DFT results

[BEEF-vdW] LaBiO3 (Pnma), (100) surface, 6.5 Å film: electron affinity = 3.14 eV
[DFT-LDA] ScOBr (scandium oxybromide), Lu at the Sc position in a sheet, 1 of 8 replaced: electron affinity = 4.25 eV